- TaPd2Pt (space group P4/mmm): MACE-MPA-0 (machine-learned potential) volume 15.8 Å^3/atom
- W2CuNi (space group Pmm2): HSE06 volume 13.4 Å^3/atom